Formula, Space group, System, Method, Remark, Formation enthalpy [eV/atom]
Sc4PdCu2Ga, R-3m, -, r²SCAN, -, -0.56
PtSSe, C2/m, "sheet, 1 layer", LDA, doubtful: it includes the strain energy of another functional's geometry, -0.40
Hf3Te, I-4, -, r²SCAN+SOC, doubtful: it includes the strain energy of another functional's geometry, -0.39
S3 Ti1, Cmcm, -, LDA, doubtful: it includes the strain energy of another functional's geometry, -1.24
Ag1 Sc1 Sr1 Te3, P21/m, -, AM05, doubtful: it includes the strain energy of another functional's geometry, -1.15
Br2 Cs1 F2 Rb1, Cmcm, -, LAK, doubtful: it includes the strain energy of another functional's geometry, -2.10
As1 Nb2 Ta1, I-4, -, optB88-vdW, doubtful: it includes the strain energy of another functional's geometry, -0.31
Mg1 Se4 V2, C2/m, -, PET-OMat-S (machine-learned potential), -, -0.84